Simulation summary

Sb(SiMe3)3 adsorbed on hydroxylated α-Al2O3(0001), with 15.3 bridging OH per nm² (adsorbed as the whole molecule, 0.73 per square nanometre) was studied in r²SCAN+rVV10, where its shortest adsorbate-surface Sb(ads)···H(surf) contact (non-bonded) equals 2.61 Å and its largest change in antimony-silicon bond length on adsorption equals -0.017 Å.